According to r2SCAN with half a core hole, an O atom (neighbours Ga at 1.81 Å (which has 4 O), Ga at 1.94 Å (5 O), In at 2.29 Å (6 O), In at 2.29 Å (6 O)) in amorphous InGaZnO4 cooled from the melt at 3 K/ps (quenched sample no. 8, free of defects, convolved with a 1 eV broadening function, energies calibrated on the observed peak of ZnO) (remark: not checked against measurements; a learned potential made the glass) has an O K-edge absorption intensity at the top of peak 1 of 2 (as a cross section) of 0.80 Mb and a X-ray absorption cross-section σ at the 2nd of 2 O K-edge peaks of 1.12 Mb.